Crystal & Space group & Functional & Result & experimental value \\
\hline
wurtzite AlN & P63mc, no. 186 & PBE0 & computed band gap 6.51 eV & band gap 6.2 eV (wurtzite, 298 K) \\
SnSc4O2Se & P-6m2, no. 187 & DFT-PBEsol & C33 219.7 GPa; C44 87.06 GPa; Poisson's ratio (Hill) 0.243; aggregate compressional wave velocity V_P 6.307 km s⁻¹; transverse sound velocity v_t of the polycrystalline aggregate 3.674 km s⁻¹; Debye temperature from elastic constants 486.2 K & - \\
MgCaGe & P63/mmc, no. 194 & DFT-r2SCAN & E_form -0.56 eV atom⁻¹ & - \\
BaSrI3Cl & R3m & DFT-r2SCAN & atomic volume 42.5 Å^3/atom & - \\